First-principles data

trigonal TiVCSi [P-3m1, #164], uniaxial [0001] strain of -1.6% / HSE12s / mean atomic volume 12 Å^3/atom
trigonal SrMg5P4 [P-3m1, #164] / HSE / mean atomic volume 21 Å^3/atom
orthorhombic Ca2LaIr [Cmcm, #63] / SevenNet-0 (machine-learned potential) / mean atomic volume 32 Å^3/atom
tetragonal ordered Hf0.2Zr0.8N [I4/mmm, #139], -1.2% equibiaxial strain in (001) / r²SCAN / mean atomic volume 12 Å^3/atom